DFT results

At the DFT-r2SCAN level, an O atom (of a hydroxyl; neighbours Zn at 1.94 Å (which has 4 O), Zn at 1.95 Å (4 O), In at 2.56 Å (4 O); H at 0.995 Å; 1.0 Å from the defect) at interstitial H (charge -1; as a hydroxyl; nearest metals Zn at 2.4 Å, Zn at 2.4 Å, Zn at 2.4 Å, Zn at 2.9 Å and Zn at 3.0 Å) in InGaZnO4 (amorphous) (remark: such values missed their lab check; a learned potential made the glass; metals trap two of the electrons, and in HSE06 such forms are almost never as stable as charge +1; includes a lasting rearrangement of the glass; the sign means little, as η is near 1) shows a C_Q(¹⁷O) of 4.83 MHz and an electric-field-gradient (EFG) asymmetry η of 0.94.